Computed values

Task: estimate the DFT-r2SCAN result for tetragonal B2Ru5TiV2 (space group P4/mbm).
Answer: mean atoms-in-molecules (AIM) basin volume for Ti 8.5 Å^3, mean atoms-in-molecules (AIM) basin volume for V 10.1 Å^3, mean atoms-in-molecules (AIM) basin volume for Ru 16.1 Å^3 and mean atoms-in-molecules (AIM) basin volume for B 6.9 Å^3